Ti (R-3m), [1-100] axis strained by +1.6%, remaining dimensions unchanged by PET-OMAD-S (machine-learned potential) -> strain energy per atom 2.010 meV atom⁻¹, applied uniaxial stress (σ > 0 for tension) 2.362 GPa
Nb2RuCo3 (R-3m), (0001)-plane biaxial strain: -1.5% by MACE-MPA-0 (machine-learned potential) -> strain energy per atom 6.878 meV atom⁻¹, direction-averaged in-plane stress σip (positive for tension) -5.537 GPa
BaCd2P2 (P-3m1), (11-20)-plane biaxial strain: -3% by PET-OMAD-S (machine-learned potential) -> strain energy per atom 16.07 meV atom⁻¹, direction-averaged in-plane stress σip (positive for tension) -3.697 GPa
W3MoSe4Te4 (Cm), +1% uniaxial strain along [100] by rev-vdW-DF2 -> strain energy per atom 0.225 meV atom⁻¹, applied uniaxial stress (σ > 0 for tension) 0.380 GPa
La3CuSnSe7 (P63), (0001)-plane biaxial strain: -1% by PET-OMAD-S (machine-learned potential) -> strain energy per atom 1.139 meV atom⁻¹, direction-averaged in-plane stress σip (positive for tension) -0.679 GPa
Sn3Ge2Si7 (P3m1), (11-20)-plane biaxial strain: -1% by DFT-r2SCAN -> strain energy per atom 2.544 meV atom⁻¹, direction-averaged in-plane stress σip (positive for tension) -1.716 GPa
Ca3MgMo4O16 (C2), +3% shear, axes [001] and [010] by PET-MAD-S 1.6 (machine-learned potential) -> strain energy per atom -0.945 meV atom⁻¹, shear stress -0.429 GPa
rock-salt NiO, (001)-plane biaxial strain: +1.6% by rigid-ion Morse (force field) (remark: not the ground state) -> strain energy per atom 5.210 meV atom⁻¹, direction-averaged in-plane stress σip (positive for tension) 5.424 GPa
ordered Sn0.2Si0.8 (I-4m2), (001)-plane biaxial strain: -1% by DFT-r2SCAN -> strain energy per atom 2.178 meV atom⁻¹, direction-averaged in-plane stress σip (positive for tension) -1.560 GPa
Cu3AsS4 (P-43m), (111)-plane biaxial strain: +1% by PET-MAD-S 1.6 (machine-learned potential) -> strain energy per atom 1.825 meV atom⁻¹, direction-averaged in-plane stress σip (positive for tension) 1.529 GPa
Pt2CoRu5Al8 (I4/mmm), (100)-plane biaxial strain: -2% by CHGNet 0.3.0 (machine-learned potential) -> strain energy per atom 7.703 meV atom⁻¹, direction-averaged in-plane stress σip (positive for tension) -4.755 GPa
ZrSe3, two-dimensional structure, +4.8% equibiaxial in-plane strain by DFT-r2SCAN -> strain energy per atom 37.45 meV atom⁻¹, avg. in-plane σ2D (tension > 0) 4.409 N/m
Zr2PtS6 (P-31m), (0001)-plane biaxial strain: -1% by vdW-DF3-opt1 -> strain energy per atom 1.783 meV atom⁻¹, direction-averaged in-plane stress σip (positive for tension) -1.285 GPa
NiCo6Ge (P-6m2), (0001)-plane biaxial strain: +0.75% by SevenNet-l3i5 (machine-learned potential) -> strain energy per atom 1.373 meV atom⁻¹, direction-averaged in-plane stress σip (positive for tension) 2.586 GPa
Sr4Zr3O10 (I4/mmm), +1% axial strain in the [110] direction by DFT-r2SCAN -> strain energy per atom 0.843 meV atom⁻¹, applied uniaxial stress (σ > 0 for tension) 1.959 GPa
tetragonal SiS2 (I-42d), +1.2% shear, axes [110] and [001] by PBEsol+D3(BJ) -> strain energy per atom 0.397 meV atom⁻¹, shear stress 0.523 GPa
Fe2PtAl3 (P4/mmm), +2% axial strain in the [100] direction by DFT-r2SCAN (remark: doubtful: the k-mesh, or the interpolation on it, may be too coarse) -> strain energy per atom -0.475 meV atom⁻¹, applied uniaxial stress (σ > 0 for tension) 0.688 GPa
Nb5B6 (Cmmm), (001)-plane biaxial strain: +1%, cell clamped out of plane by MACE-MPA-0 (machine-learned potential) -> strain energy per atom 5.123 meV atom⁻¹, direction-averaged in-plane stress σip (positive for tension) 7.333 GPa
HRhS2 (Pmn21), (010)-plane biaxial strain: +1.6% by rev-vdW-DF2 -> strain energy per atom 4.209 meV atom⁻¹, direction-averaged in-plane stress σip (positive for tension) 2.629 GPa
ordered Ta0.3Nb0.7 (C2/m), (010)-plane biaxial strain: +1%, cell clamped out of plane by PET-MAD-S 1.6 (machine-learned potential) -> strain energy per atom 2.740 meV atom⁻¹, direction-averaged in-plane stress σip (positive for tension) 2.370 GPa
hexagonal La2O2S, (0001)-plane biaxial strain: +4.5%, cell clamped out of plane by MACE-MPA-0 (machine-learned potential) -> strain energy per atom 47.10 meV atom⁻¹, direction-averaged in-plane stress σip (positive for tension) 7.518 GPa
Ti2N2S (Cmc21), +2% axial strain in the [001] direction by SevenNet-l3i5 (machine-learned potential) -> strain energy per atom 1.234 meV atom⁻¹, applied uniaxial stress (σ > 0 for tension) 1.109 GPa
Co2PtNi3 (P3m1), (0001)-plane biaxial strain: -3.6% by EAM (force field) -> strain energy per atom 36.44 meV atom⁻¹, direction-averaged in-plane stress σip (positive for tension) -15.25 GPa
Hf2Ni4ZnGa (P-3m1), +1.6% axial strain in the [1-100] direction by PET-OMat-S (machine-learned potential) -> strain energy per atom 1.875 meV atom⁻¹, applied uniaxial stress (σ > 0 for tension) 2.556 GPa